* FrK2TaO4 (I-42m): PBEsol (remark: without LO-TO splitting) highest-frequency Γ mode without LO–TO splitting 818 cm-1
* ordered AlSb0.25P0.75 (P21): HSE06 computed E_g^dir 1.143 eV